Compound & Symmetry & Functional & Result \\
\hline
Zn16Sn7TeO32 & C2/m & r²SCANh & theoretical band gap with spin-orbit coupling 1.78 eV; density 6.44 g/cm³; energy above competing phases 49 meV/atom \\
Zn16Sn15TeO48 & R3 & r²SCANh & theoretical band gap with spin-orbit coupling 2.06 eV; density 6.87 g/cm³; energy above competing phases 51 meV/atom \\
Na15AuMo8O32 (sodium gold molybdenum oxide) & C2/m & HSE06 & theoretical band gap with spin-orbit coupling 3.32 eV \\
K12PdTi11S30 (potassium palladium titanium sulfide) & P1 & r²SCANh & theoretical band gap with spin-orbit coupling 1.30 eV; density 2.62 g/cm³; energy above competing phases 47 meV/atom \\